r²SCAN gives an O atom (bonded to 3 In and 2 Zn; 2.73 Å from the defect) at interstitial H (charge -1; as H on metal; nearest metals Ga at 1.6 Å, In at 2.0 Å, In at 3.1 Å, In at 3.3 Å and In at 3.4 Å) in a-InGaZnO (In:Ga:Zn = 4:1:1) (remark: not checked against measurements; a learned potential made the glass; usually not the lowest form at this charge; includes a lasting rearrangement of the glass; without the cell's charged background, about 0.2 eV higher per unit of positive charge; with the core hole its sign may differ) an initial-state O 1s core-level shift (CLS) from the mean O binding energy in the defect-free film of 0.06 eV and an O 1s BE shift (initial state only, same atom, defective minus pristine) of 0.11 eV.